Calculated properties

## scandium orthoaluminate (ScAlO$_{3}$) (R$\bar{3}$c), at 10 GPa
PBEsol0 results
computed band gap: 6.6 eV